{"formula": "β-gallium(III) oxide", "sg": "C2/m", "case": "Zr_Ga–V_O complex, CN(Ga site) = 6 O at 2.00 Å on average, CN(O site) = 3 Ga at 1.87 Å on average, total moment 0 μ_B in the +1 charge state and 1 μ_B in the 0 charge state", "xc": "r2SCAN + one-dimensional multiphonon theory with HSE06 coupling", "remark": "the pair isn't bound at some charges; one charge would lose its carrier to a band; other routes probably dominate; such values missed their lab check badly, and real capture can be far faster", "electron trapping cross-section at 300 K, direct multiphonon mechanism, trap charge +1 before capture [cm²]": 2.3e-24}
{"formula": "ordered Hf0.5Zr0.5O2", "sg": "Pc", "case": "Sr_Hf defect, total magnetic moment 1 μB for q = -1 and 0 μB for q = -2", "xc": "DD-r2SCAN + one-dimensional multiphonon theory with HSE06 coupling", "remark": "one charge is never the lowest (negative U); the host also self-traps holes; from an extrapolated curve; near or past the s-wave limit, so it only shows fast capture; such values missed their lab check badly, and real capture can be far faster", "hole-capture cross section of the -2 charge state at 300 K, direct multiphonon process [cm²]": 1.6e-13}
{"formula": "ZnO (zinc oxide)", "case": "Cu_Zn defect, total magnetic moment 2 μB for q = +1 and 1 μB for q = 0", "xc": "HISS + one-dimensional multiphonon theory with HSE06 coupling", "remark": "such values missed their lab check badly, and real capture can be far faster", "hole-capture cross section of the 0 charge state at 300 K, direct multiphonon process [cm²]": 5.2e-16}
{"formula": "rutile titanium dioxide", "case": "Cr_Ti defect, total magnetic moment 2 μB for q = 0 and 3 μB for q = -1", "xc": "r2SCAN + one-dimensional multiphonon theory with HSE06 coupling", "remark": "depends on the cell's size; the host also self-traps holes; near or past the s-wave limit, so it only shows fast capture; such values missed their lab check badly, and real capture can be far faster", "hole-capture cross section of the -1 charge state at 300 K, direct multiphonon process [cm²]": 2.4e-14}
{"formula": "beta-silicon nitride", "sg": "P6_3/m", "case": "Al_Si–V_N complex, at the N site with 3 Si neighbors (average distance 1.73 Å), spin moment 0 μB in the +2 charge state and 1 μB in the +1 charge state", "xc": "HISS + one-dimensional multiphonon theory with HSE06 coupling", "remark": "one charge is never the lowest (negative U); from an extrapolated curve; other routes probably dominate; such values missed their lab check badly, and real capture can be far faster", "electron trapping cross-section at 300 K, direct multiphonon mechanism, trap charge +2 before capture [cm²]": 4.9e-23}
{"formula": "monoclinic hafnia", "sg": "P2_1/c", "case": "In_Hf–Nb_Hf complex, total magnetic moment 1 μB for q = +1 and 0 μB for q = 0", "xc": "HSE06 + one-dimensional multiphonon theory", "remark": "the host also self-traps holes; from an extrapolated curve; such values missed their lab check badly, and real capture can be far faster", "hole-capture cross section of the 0 charge state at 300 K, direct multiphonon process [cm²]": 1.3e-15, "hole-capture cross section of the 0 charge state at 150 K, direct multiphonon process [cm²]": 2.9e-16, "hole-capture cross section of the 0 charge state at 450 K, direct multiphonon process [cm²]": 2.6e-15, "hole capture coefficient Cp at 300 K by direct multiphonon capture, initial charge state 0 [cm³/s]": 8.4e-09, "thermal activation energy of σp near 300 K, hole capture by the defect in charge state 0 [eV]": 0.05}
{"formula": "tetragonal SrTiO3", "sg": "I4/mcm", "case": "Al on Ti's site, net spin 1 μB at charge 0 and 0 μB at charge -1", "xc": "HISS + one-dimensional multiphonon theory with HSE06 coupling", "remark": "one charge is never the lowest (negative U); depends on the cell's size; may include a distortion of the host itself; such values missed their lab check badly, and real capture can be far faster", "electron trapping cross-section at 300 K, direct multiphonon mechanism, trap charge 0 before capture [cm²]": 8.2e-23}
{"formula": "monoclinic InGaZnO4 (IGZO)", "sg": "P2/m", "case": "Si_Ga–Zn_Ga complex, ordered-cation model, N↑ − N↓ equivalent to 1 μB at q = +1 and 0 μB at q = 0", "xc": "DD-r2SCAN + one-dimensional multiphonon theory with HSE06 coupling", "remark": "the carrier changes its orbital on the way; from an extrapolated curve; such values missed their lab check badly, and real capture can be far faster", "hole-capture cross section of the 0 charge state at 300 K, direct multiphonon process [cm²]": 1.5e-14}
{"formula": "bixbyite indium(III) oxide", "sg": "Ia-3", "case": "C_O–H_i complex, total magnetic moment 1 μB for q = 0 and 0 μB for q = -1", "xc": "HISS + one-dimensional multiphonon theory with HSE06 coupling", "remark": "one charge is never the lowest (negative U); the carrier changes its orbital on the way; such values missed their lab check badly, and real capture can be far faster", "electron trapping cross-section at 300 K, direct multiphonon mechanism, trap charge 0 before capture [cm²]": 8.1e-17}
{"formula": "GaAs (gallium arsenide)", "case": "C_i defect, spin state with total moment 1 μB for defect charge +1 and 2 μB for defect charge 0, metastable form of the defect at charge +1", "xc": "r2SCAN + one-dimensional multiphonon theory with HSE06 coupling", "remark": "the spin is unsure; such values missed their lab check badly, and real capture can be far faster", "hole-capture cross section of the 0 charge state at 300 K, direct multiphonon process [cm²]": 4.4e-15}
{"formula": "zircon-type hafnium silicate", "case": "vanadium at the hafnium position, total magnetic moment 2 μB for q = -1 and 3 μB for q = -2", "xc": "DD-r2SCAN + one-dimensional multiphonon theory with HSE06 coupling", "remark": "from an extrapolated curve; the repulsion is overstated; such values missed their lab check badly, and real capture can be far faster", "electron trapping cross-section at 300 K, direct multiphonon mechanism, trap charge -1 before capture [cm²]": 2.8e-24}
{"formula": "zircon (ZrSiO4)", "case": "P_Si defect, total magnetic moment 0 μB for q = +1 and 1 μB for q = 0", "xc": "r2SCAN + one-dimensional multiphonon theory with HSE06 coupling", "remark": "one charge is never the lowest (negative U); from an extrapolated curve; near or past the s-wave limit, so it only shows fast capture; such values missed their lab check badly, and real capture can be far faster", "electron trapping cross-section at 300 K, direct multiphonon mechanism, trap charge +1 before capture [cm²]": 3.7e-14}
{"formula": "α-aluminum oxide", "case": "In_Al defect, total magnetic moment 1 μB for q = +1 and 0 μB for q = 0", "xc": "r2SCAN + one-dimensional multiphonon theory with HSE06 coupling", "remark": "one charge would lose its carrier to a band; depends on the cell's size; from an extrapolated curve; other routes probably dominate; such values missed their lab check badly, and real capture can be far faster", "hole-capture cross section of the 0 charge state at 300 K, direct multiphonon process [cm²]": 8.9e-21}
{"formula": "monoclinic zirconium dioxide", "case": "Sr_Zr defect, spin state with total moment 2 μB for defect charge +2 and 1 μB for defect charge +1, metastable form of the defect at charge +1", "xc": "r2SCAN + one-dimensional multiphonon theory with HSE06 coupling", "remark": "the same atoms are lower as another defect; one charge would lose its carrier to a band; the host also self-traps holes; from an extrapolated curve; such values missed their lab check badly, and real capture can be far faster", "hole-capture cross section of the +1 charge state at 300 K, direct multiphonon process [cm²]": 7.2e-21}
{"formula": "Si (silicon)", "case": "Ga_Si–Cr_i complex, total magnetic moment 4 μB for q = +1 and 5 μB for q = 0", "xc": "r2SCAN + one-dimensional multiphonon theory with HSE06 coupling", "remark": "from an extrapolated curve; other routes probably dominate; such values missed their lab check badly, and real capture can be far faster", "hole-capture cross section of the 0 charge state at 300 K, direct multiphonon process [cm²]": 4.1e-15}
{"formula": "4H-silicon carbide", "sg": "P6_3mc", "case": "Sc_Si–C_i complex, at the k site of Si, total magnetic moment 0 μ_B for q = -1 and 1 μ_B for q = -2", "xc": "HSE06 + one-dimensional multiphonon theory", "remark": "such values missed their lab check badly, and real capture can be far faster", "electron trapping cross-section at 300 K, direct multiphonon mechanism, trap charge -1 before capture [cm²]": 3e-16, "electron trapping cross-section at 150 K, direct multiphonon mechanism, trap charge -1 before capture [cm²]": 9.5e-17, "electron trapping cross-section at 450 K, direct multiphonon mechanism, trap charge -1 before capture [cm²]": 4.6e-16, "electron capture coefficient Cn at 300 K by direct multiphonon capture, initial charge state -1 [cm³/s]": 5.9e-09, "apparent activation energy for thermally activated electron capture, from σn(T) near 300 K, capture at charge -1 [eV]": 0.03}
{"formula": "cubic BAs", "sg": "F-43m", "case": "Bi on B's site, net spin 0 μB at charge +2 and 1 μB at charge +1", "xc": "r2SCAN + one-dimensional multiphonon theory with HSE06 coupling", "remark": "other routes probably dominate; such values missed their lab check badly, and real capture can be far faster", "hole-capture cross section of the +1 charge state at 300 K, direct multiphonon process [cm²]": 5.3e-23}
{"formula": "AlN (aluminum nitride)", "case": "Co_Al defect, total magnetic moment 3 μB for q = -1 and 2 μB for q = -2", "xc": "r2SCAN + one-dimensional multiphonon theory with HSE06 coupling", "remark": "a real capture probably passes through an excited state; such values missed their lab check badly, and real capture can be far faster", "electron trapping cross-section at 300 K, direct multiphonon mechanism, trap charge -1 before capture [cm²]": 9.5e-19}
{"formula": "C", "sg": "Fd-3m", "case": "N on C's site, net spin 1 μB at charge 0 and 0 μB at charge -1", "xc": "HSE06 + one-dimensional multiphonon theory", "remark": "such values missed their lab check badly, and real capture can be far faster", "electron trapping cross-section at 300 K, direct multiphonon mechanism, trap charge 0 before capture [cm²]": 4e-16, "electron trapping cross-section at 150 K, direct multiphonon mechanism, trap charge 0 before capture [cm²]": 5.3e-16, "electron trapping cross-section at 450 K, direct multiphonon mechanism, trap charge 0 before capture [cm²]": 3.7e-16, "electron capture coefficient Cn at 300 K by direct multiphonon capture, initial charge state 0 [cm³/s]": 6.7e-09, "apparent activation energy for thermally activated electron capture, from σn(T) near 300 K, capture at charge 0 [eV]": -0.01}
{"formula": "zinc-blende AlAs", "sg": "F-43m", "case": "vanadium (V, which isn't a vacancy) on Al's site, net spin 2 μB at charge 0 and 3 μB at charge -1", "xc": "DD-r2SCAN + one-dimensional multiphonon theory with HSE06 coupling", "remark": "from an extrapolated curve; such values missed their lab check badly, and real capture can be far faster", "electron trapping cross-section at 300 K, direct multiphonon mechanism, trap charge 0 before capture [cm²]": 4e-17}
{"formula": "GaN (gallium nitride)", "case": "Fe_Ga–In_Ga complex, total magnetic moment 4 μB for q = +1 and 5 μB for q = 0", "xc": "r2SCAN + one-dimensional multiphonon theory with HSE06 coupling", "remark": "such values missed their lab check badly, and real capture can be far faster", "hole-capture cross section of the 0 charge state at 300 K, direct multiphonon process [cm²]": 4.7e-15}
{"formula": "InP (indium phosphide)", "case": "Rh_In defect, total magnetic moment 1 μB for q = +1 and 2 μB for q = 0", "xc": "DD-r2SCAN + one-dimensional multiphonon theory with HSE06 coupling", "remark": "the spin is unsure; from an extrapolated curve; such values missed their lab check badly, and real capture can be far faster", "hole-capture cross section of the 0 charge state at 300 K, direct multiphonon process [cm²]": 2.2e-17}
{"formula": "α-quartz silica", "sg": "P3_221", "case": "F_O–H_i complex, spin state with total moment 0 μB for defect charge +2 and 1 μB for defect charge +1, metastable form of the defect at charge +1", "xc": "HSE06 + one-dimensional multiphonon theory", "remark": "one charge is never the lowest (negative U); the pair isn't bound at some charges; the carrier changes its orbital on the way; one vibration describes it poorly; from an extrapolated curve; near or past the s-wave limit, so it only shows fast capture; such values missed their lab check badly, and real capture can be far faster", "electron trapping cross-section at 300 K, direct multiphonon mechanism, trap charge +2 before capture [cm²]": 1.7e-12, "electron trapping cross-section at 150 K, direct multiphonon mechanism, trap charge +2 before capture [cm²]": 3.7e-12, "electron trapping cross-section at 450 K, direct multiphonon mechanism, trap charge +2 before capture [cm²]": 1.1e-12, "electron capture coefficient Cn at 300 K by direct multiphonon capture, initial charge state +2 [cm³/s]": 2.9e-05, "apparent activation energy for thermally activated electron capture, from σn(T) near 300 K, capture at charge +2 [eV]": -0.03}
{"formula": "MgO (magnesium oxide)", "case": "O_i defect, total magnetic moment 1 μB for q = -1 and 0 μB for q = -2", "xc": "HISS + one-dimensional multiphonon theory with HSE06 coupling", "remark": "one charge is never the lowest (negative U); one vibration describes it poorly; such values missed their lab check badly, and real capture can be far faster", "electron trapping cross-section at 300 K, direct multiphonon mechanism, trap charge -1 before capture [cm²]": 2.1e-20}
{"formula": "zinc-blende GaP", "sg": "F-43m", "case": "Re on Ga's site, net spin 0 μB at charge 0 and 1 μB at charge -1", "xc": "r2SCAN + one-dimensional multiphonon theory with HSE06 coupling", "remark": "from an extrapolated curve; such values missed their lab check badly, and real capture can be far faster", "electron trapping cross-section at 300 K, direct multiphonon mechanism, trap charge 0 before capture [cm²]": 2.8e-15}
{"formula": "zinc-blende SiGe", "sg": "F-43m", "case": "B on Si's site next to a vacancy of Si, an ordered alloy, net spin 1 μB at charge -2 and 0 μB at charge -3", "xc": "HSE06 + one-dimensional multiphonon theory", "remark": "the spin is unsure; the same atoms are lower as another defect; the pair isn't bound at some charges; such values missed their lab check badly, and real capture can be far faster", "electron trapping cross-section at 300 K, direct multiphonon mechanism, trap charge -2 before capture [cm²]": 5.8e-18, "electron trapping cross-section at 150 K, direct multiphonon mechanism, trap charge -2 before capture [cm²]": 7.2e-19, "electron trapping cross-section at 450 K, direct multiphonon mechanism, trap charge -2 before capture [cm²]": 1.3e-17, "electron capture coefficient Cn at 300 K by direct multiphonon capture, initial charge state -2 [cm³/s]": 1.2e-10, "apparent activation energy for thermally activated electron capture, from σn(T) near 300 K, capture at charge -2 [eV]": 0.06}
{"formula": "rhombohedral perovskite LAO", "case": "V_La defect, total magnetic moment 2 μB for q = -1 and 1 μB for q = -2", "xc": "HSE06 + one-dimensional multiphonon theory", "remark": "the carrier changes its orbital on the way; from an extrapolated curve; near or past the s-wave limit, so it only shows fast capture; such values missed their lab check badly, and real capture can be far faster", "hole-capture cross section of the -2 charge state at 300 K, direct multiphonon process [cm²]": 5.2e-14, "hole-capture cross section of the -2 charge state at 150 K, direct multiphonon process [cm²]": 7.6e-14, "hole-capture cross section of the -2 charge state at 450 K, direct multiphonon process [cm²]": 4e-14, "hole capture coefficient Cp at 300 K by direct multiphonon capture, initial charge state -2 [cm³/s]": 3.7e-07, "thermal activation energy of σp near 300 K, hole capture by the defect in charge state -2 [eV]": -0.01}
{"formula": "diamond-cubic Ge", "sg": "Fd-3m", "case": "Bi on Ge's site next to S on Ge's site, net spin 0 μB at charge +1 and 1 μB at charge 0", "xc": "HISS + one-dimensional multiphonon theory with HSE06 coupling", "remark": "it has rearranged away from the named sites; one charge is never the lowest (negative U); from an extrapolated curve; near or past the s-wave limit, so it only shows fast capture; such values missed their lab check badly, and real capture can be far faster", "electron trapping cross-section at 300 K, direct multiphonon mechanism, trap charge +1 before capture [cm²]": 5e-13}